At the DD-PBE0 level, the O-site N dopant in a-InGaZnO4 (O site, originally CN = 3 with r(O–In) = 2.05, 2.06, 2.12 Å) (remark: a learned potential made the glass; not checked against measurements, and a related check on crystals missed; a single hole may be bound too weakly; one site in one model; includes a lasting rearrangement of the glass) shows an Ec − ε(+1/0) of 1.60 eV and an ε(+1/0) − Ev of 1.75 eV.

At the DD-PBE0 level, N_O in amorphous In-Ga-Zn-O (In:Ga:Zn = 1:1:2) (site-averaged) (remark: a learned potential made the glass; not checked against measurements, and a related check on crystals missed; a single hole may be bound too weakly) shows an Ec − ε(+1/0) of 1.52 eV, an Ec − ε(0/-1) of 1.44 eV, an ε(+1/0) − Ev of 1.97 eV and an ε(0/-1) − Ev of 2.04 eV.

According to HSE, F_O in amorphous In-Zn oxide (In:Zn = 2:1) (O site originally coordinated by four In atoms at 2.07, 2.15, 2.23 and 2.52 Å) (remark: a learned potential made the glass; not checked against measurements; one site in one model; the ion has left its site, so it's more like an interstitial near a neutral vacancy) has an Ec − ε(+1/-1) of -1.06 eV.

According to r²SCAN, N on O's site in amorphous In2O3 (at an O site originally bonded to In at 2.02 Å, In at 2.10 Å, In at 2.16 Å) (remark: a learned potential made the glass; not checked against measurements, and a related check on crystals missed; a single hole may be bound too weakly; one site in one model; in a larger cell the conduction band may take its electrons) has an Ec − ε(0/-1) of -0.26 eV and an ε(0/-1) − Ev of 1.44 eV.

At the DD-PBE0 level, N on O's site in amorphous In-Ga-Zn oxide (In:Ga:Zn = 4:1:1) (at an O site originally bonded to In at 2.04 Å, In at 2.09 Å, In at 2.12 Å) (remark: a learned potential made the glass; not checked against measurements, and a related check on crystals missed; a single hole may be bound too weakly; one site in one model) shows an Ec − ε(+1/0) of 0.92 eV, an Ec − ε(0/-1) of 0.40 eV, an ε(+1/0) − Ev of 2.11 eV and an ε(0/-1) − Ev of 2.63 eV.

At the HISS level, an O vacancy in amorphous In-Ga-Zn oxide (In:Ga:Zn = 1:1:4) (156-atom sample no. 2) (remark: a learned potential made the glass; not checked against measurements; corrected for the glass's own relaxation) shows a CTL (+2/0) depth from the CBM, most stable site at each charge of -0.19 eV.

According to HISS, a single O2 molecule in an interstitial position in amorphous 1:2 Ga-Zn oxide (site by a void, relaxed structure for q = 0: triplet O2, r(O–Zn) = 2.48 Å at one end, no O–metal bond at the other) (remark: a learned potential made the glass; not checked against measurements, and a related check on crystals missed; one site in one model; includes a lasting rearrangement of the glass) has an Ec − ε(0/-2) of 1.17 eV, an Ec − ε(0/-1) of 1.17 eV and an Ec − ε(-1/-2) of 1.17 eV.

At the HSE06 (relaxed in HSE06) level, an O vacancy in amorphous In-Ga-Zn oxide (In:Ga:Zn = 1:3:2) (168-atom sample no. 6) (remark: a learned potential made the glass; not checked against measurements; the RPA puts such levels lower in energy) shows a CTL (+2/0) depth from the CBM, most stable site at each charge of 0.15 eV.

According to r²SCAN, N_O in amorphous In-Zn oxide (In:Zn = 5:1) (O site, originally CN = 3 with r(O–In) = 2.04, 2.11, 2.15 Å) (remark: a learned potential made the glass; not checked against measurements, and a related check on crystals missed; a single hole may be bound too weakly; one site in one model) has an Ec − ε(0/-1) of -0.03 eV and an ε(0/-1) − Ev of 0.78 eV.

According to r²SCAN, N_O in amorphous In-Ga-Zn-O (In:Ga:Zn = 2:1:1) (O site originally coordinated by four In atoms at 2.10, 2.17, 2.19 and 2.38 Å) (remark: a learned potential made the glass; not checked against measurements, and a related check on crystals missed; a single hole may be bound too weakly; one site in one model; includes a lasting rearrangement of the glass) has an Ec − ε(+1/0) of 0.91 eV and an ε(+1/0) − Ev of 0.48 eV.

According to HSE06 (relaxed in HSE06), N_O in amorphous In-Zn oxide (In:Zn = 1:2) (at an O position whose bonds measured 2.02 and 2.04 Å to Zn and 2.09 and 2.16 Å to In before the defect was created) (remark: a learned potential made the glass; not checked against measurements, and a related check on crystals missed; the RPA puts such levels lower in energy; one site in one model) has an Ec − ε(+1/-1) of 0.45 eV.

According to HISS, Cl_O in amorphous In-Ga-Zn-O (In:Ga:Zn = 5:1:6) (in place of an O atom that had two Zn neighbors at 1.90 and 1.93 Å and one In neighbor at 2.09 Å) (remark: a learned potential made the glass; not checked against measurements; one site in one model; the ion has left its site, so it's more like an interstitial near a neutral vacancy; includes a lasting rearrangement of the glass) has an Ec − ε(+1/-1) of -0.93 eV.

According to HSE, a single H trapped at an O vacancy in amorphous Ga–Zn–O with an Ga:Zn cation ratio of 1:5 (averaged over 3 sites with Ga2Zn1 surroundings) (remark: a learned potential made the glass; not checked against measurements; the RPA puts such levels lower in energy; some of its traps are shallow in r2SCAN, and may ionise in a larger cell) has an Ec − ε(+1/-1) of -0.61 eV and a CTL (+1/-1) depth from the CBM, including any downhill hop at each charge of -0.71 eV.

At the HSE06 (relaxed in HSE06) level, an interstitial O2 molecule in amorphous In-Ga-Zn oxide (In:Ga:Zn = 3:1:1) (at a site beside a void where it rests at charge 0 as a triplet O2 molecule, with O bonded to no metal, and O bonded to no metal) (remark: a learned potential made the glass; not checked against measurements, and a related check on crystals missed; one site in one model) shows an Ec − ε(0/-2) of 0.20 eV, an Ec − ε(0/-1) of 0.45 eV and an Ec − ε(-1/-2) of -0.05 eV.

At the HSE level, F_O in amorphous In-Ga oxide (In:Ga = 3:1) (O site originally coordinated by Ga (1.93 Å) and three In (2.14, 2.16 and 2.27 Å)) (remark: a learned potential made the glass; not checked against measurements; one site in one model) shows an Ec − ε(+1/-1) of -1.21 eV.

At the HSE level, freestanding monolayer h-BN with In substituted at the B site (remark: the electrons may not be bound; the conduction band edge is a weakly bound state; such values missed their lab check) shows an Ec − ε(-1/-2) of -0.57 eV.